First-principles data

According to RPBE, the Ti-terminated C49 TiSi2(010) / 7 atomic planes of Ta-terminated rock-salt TaN(111) / Ti-terminated C49 TiSi2(010) junction (bottom-up layer order, 8:12:8 surface meshes in the common cell, largest strain 2.9%, in-plane misorientation of close-packed rows 11° between layers 1 and 2 and 11° between layers 2 and 3) (remark: the same calculation in r2SCAN missed its lab check; an idealized interface) has a work of adhesion between TaN and upper TiSi2 of 3.59 J/m².